DFT results

DFT-r2SCAN predicts that Co2 O3 Sr1 [Cmmm] (remark: doubtful) has a density of states within about 0.2 eV of the Fermi level of 0.426 states/eV per atom, a spin polarisation near the Fermi level of -45.51 % and a largest spin moment on one atom of 1.293 μB.
DFT-PBEsol predicts that α-Sr2VO4 [I4/mmm] (-1% biaxial strain in the (100) plane) has a density of states within about 0.2 eV of the Fermi level of 0.333 states/eV per atom, a spin polarisation near the Fermi level of 83.01 %, a largest spin moment on one atom of 0.740 μB, an energy relative to the unstrained cell of 2.634 meV/atom and a mean in-plane stress, positive in tension of -3.003 GPa.
TASK gives Co1 Fe4 Ni2 Pd1 [I4/mmm] a density of states within about 0.2 eV of the Fermi level of 0.748 states/eV per atom, a spin polarisation near the Fermi level of -67.79 % and a largest spin moment on one atom of 3.056 μB.
OFR2 gives Cd1 Co4 In3 [P4/mmm] a density of states within about 0.2 eV of the Fermi level of 0.603 states/eV per atom.
SG4 gives Ir1 Ru6 [R-3m] a density of states within about 0.2 eV of the Fermi level of 1.003 states/eV per atom.
DFT-HSE06 predicts that O1 Se5 Si4 [C2/m] has a density of states within about 0.2 eV of the Fermi level of 0.246 states/eV per atom.
OFR2 predicts that Ag2 Co2 In3 Sb3 [P3m1] (at 2 GPa) has a density of states within about 0.2 eV of the Fermi level of 0.509 states/eV per atom.
DFT-HSE06 gives As3 In4 N1 [Pmm2] a density of states within about 0.2 eV of the Fermi level of 0.015 states/eV per atom.
DFT-r2SCAN predicts that CaF2-type NiSi2 (+0.75% biaxial strain in the (001) plane) has a density of states within about 0.2 eV of the Fermi level of 0.274 states/eV per atom, a mean Fermi velocity of 6.729 10⁵ m/s, an energy relative to the unstrained cell of 0.264 meV/atom and a mean in-plane stress, positive in tension of 0.876 GPa.
r2SCAN+rVV10 predicts that Nb1 Rh2 Ru2 W1 [Imm2] has a density of states within about 0.2 eV of the Fermi level of 1.247 states/eV per atom.
DFT-r2SCAN gives Ag1 Cu3 Ru2 [Amm2] (+3% uniaxial strain along [001]) a density of states within about 0.2 eV of the Fermi level of 1.049 states/eV per atom, an energy relative to the unstrained cell of 4.668 meV/atom and a uniaxial stress, positive in tension of 3.428 GPa.
DFT-PBEsol gives Co2 Fe1 Mn1 Ni4 [Pmm2] (-4.5% biaxial strain in the (001) plane) a density of states within about 0.2 eV of the Fermi level of 1.087 states/eV per atom, a spin polarisation near the Fermi level of -3.59 %, a largest spin moment on one atom of 2.878 μB, an energy relative to the unstrained cell of 42.93 meV/atom and a mean in-plane stress, positive in tension of -15.80 GPa.